Calculated properties

According to GGA-PBEsol, AuCrO2 [R-3m, rhombohedral] (under 10 GPa) has a magnetic moment of 0.8 μB/atom.

According to GGA-PBE, MnO4Ti2 [Imm2, orthorhombic] has a magnetic moment of 0.1 μB/atom.

At the HSE06 level, PtSSe3V [P3m1, trigonal] (remark: doubtful: the run may have ended in a false, metastable or unconverged electronic or spin state) shows a magnetic moment of 0.2 μB/atom.

According to WC, CoFe2Ni [P2/m, monoclinic] has a magnetic moment of 1.9 μB/atom.

At the GGA-PBE level, AgCoGa [P3m1, trigonal] (spins antiparallel between neighbouring (0001) planes) shows a magnetic moment of 0.0 μB/atom.

According to r²SCAN, MgMnO4Pt [Imma, orthorhombic] has a magnetic moment of 0.0 μB/atom.

According to LDA, HgCoO2 [R3m] (remark: not the ground state) has a magnetic moment of 0.1 μB/atom.

At the GGA-PBE level, Co8Fe2MnNi [Cmm2, orthorhombic] (-2.4% (001) biaxial strain) shows a magnetic moment of 1.8 μB/atom.

At the LDA level, YReFe2Si2 [Cmmm] (on the lattice of YReRu2Si2) shows a magnetic moment of 0.4 μB/atom.

According to HSEsol, Mn4O3S3 [R32, rhombohedral] (+3% (0001) biaxial strain) has a magnetic moment of 0.0 μB/atom.

At the r²SCAN level, TaCo2 [Fd-3m] (-1% biaxial strain in the (111) plane) shows a magnetic moment of 1.0 μB/atom.

At the GGA-PBEsol level, Co4Fe2PbSi [R-3m, rhombohedral] (+0.5% (0001) biaxial strain) shows a magnetic moment of 1.2 μB/atom.

At the vdW-DF-cx level, La2TiFeO6 [Fm-3m] shows a magnetic moment of 0.4 μB/atom.

At the GGA-PBEsol level, CoMnO6Sn2 [R3, rhombohedral] shows a magnetic moment of 0.2 μB/atom.

At the r²SCAN level, K4NiO5Sb [Cm, monoclinic] shows a magnetic moment of 0.3 μB/atom.

At the r²SCAN level, Hf2O10V2Zr [R3m, rhombohedral] (remark: doubtful: two programs disagree under PBEsol) shows a magnetic moment of 0.1 μB/atom.